DFT results

At the DFT-PBEsol level, CdB$_2$SiO$_6$ (R-3) (cell parameters taken from CdB$_2$GeO$_6$) shows a lowest q = 0 optical phonon frequency ν$_{opt}$ (minus sign if imaginary) of 120.3 cm-1, an average high-frequency dielectric constant of 3.592, a zero-frequency electronic refractive index (directional average) of 1.895 and a signed birefringence (n$_ε$ − n$_ω$) of -0.108.
According to DFT-HSE06, SrCr2C2 (I4/mmm) has a lowest q = 0 optical phonon frequency ν$_{opt}$ (minus sign if imaginary) of 72.84 cm-1.
At the DFT-HSE06 level, ZnRu$_3$V$_2$ (P4/mmm) shows a lowest q = 0 optical phonon frequency ν$_{opt}$ (minus sign if imaginary) of 119.4 cm-1.
At the DFT-r2SCAN level, Bi$_2$SnMg (I-42d) (remark: metallic, and in good metals electrons carry most of the heat; the lattice part leaves out scattering by electrons, so may be too high) shows a lowest q = 0 optical phonon frequency ν$_{opt}$ (minus sign if imaginary) of 27.53 cm-1, a mean κ$_{lat}$ (T = 300 K) of 2.959 W/m·K, a κ$_{lat}$ ⊥ c at 300 K of 2.846 W/m·K, a lattice thermal conductivity in the c direction at 300 K of 3.186 W/m·K and an average κ$_L$ at 300 K (isotopically pure) of 2.978 W/m·K.
According to DFT-PBEsol, Mg3V2O8 (Cmce) (+0.5% biaxial strain in the (100) plane) has a lowest q = 0 optical phonon frequency ν$_{opt}$ (minus sign if imaginary) of 136.8 cm-1, an average high-frequency dielectric constant of 3.791 and a zero-frequency electronic refractive index (directional average) of 1.947.
At the PET-OMAD-S (machine-learned potential) level, Cu$_2$LaMg (Fm-3m) (biaxially strained by +2.4% in the (111) plane) shows a lowest q = 0 optical phonon frequency ν$_{opt}$ (minus sign if imaginary) of 53.98 cm-1.
At the DFT-r2SCAN level, Fr2BaSrF6 (Fm-3m) (+1% biaxial strain in the (111) plane) shows a lowest q = 0 optical phonon frequency ν$_{opt}$ (minus sign if imaginary) of -63.89 cm-1.
At the DFT-r2SCAN level, CdMg3Te4 (R3m) shows a lowest q = 0 optical phonon frequency ν$_{opt}$ (minus sign if imaginary) of 27.29 cm-1, an average high-frequency dielectric constant of 5.493, a zero-frequency electronic refractive index (directional average) of 2.344 and a signed birefringence (n$_ε$ − n$_ω$) of -0.022.
According to DFT-PBEsol, Au$_3$VY$_2$ (R-3m) has a lowest q = 0 optical phonon frequency ν$_{opt}$ (minus sign if imaginary) of 20.67 cm-1.
According to PET-OMat-S (machine-learned potential), Ag$_5$Co (Cmmm) (remark: not the ground state) has a lowest q = 0 optical phonon frequency ν$_{opt}$ (minus sign if imaginary) of 90.36 cm-1.
At the r2SCAN+D3(BJ) level, SbBiTeSe2 (Cm) shows a lowest q = 0 optical phonon frequency ν$_{opt}$ (minus sign if imaginary) of 35.23 cm-1.
According to PET-OMat-S (machine-learned potential), ZnNb$_3$ (Pm-3m) has a lowest q = 0 optical phonon frequency ν$_{opt}$ (minus sign if imaginary) of 175.3 cm-1.